a-SiO2 with an OH site density of 4.1 sites/nm², reaction CoCp(CO)2 → Co(C5H5)(CO)* + CO (CoCp(CO)2 = dicarbonyl(cyclopentadienyl)cobalt), 1.45 nm² supercell; rev-vdW-DF2//r²SCAN+rVV10 (remark: r2SCAN+rVV10 missed its lab check on barriers; one patch of a glass that a learned potential made; the slab has a lower form); activation barrier relative to the adsorbed state: 2.24 eV; transition-state level, with the zero of energy at the separated reactants: 1.41 eV
otherwise H-terminated Si(111), reaction GeH4(g) → GeH3* + H* (dissociative adsorption) at two neighbouring top atoms (bare Si and bare Si), 1.15 nm² surface cell; HSE06-D3(BJ)//r²SCAN+rVV10 (remark: r2SCAN+rVV10 missed its lab check on barriers); Ea from the adsorbed state: 0.11 eV; ΔE‡ measured from the infinitely separated reactants: -0.15 eV; Ea,rev: 2.61 eV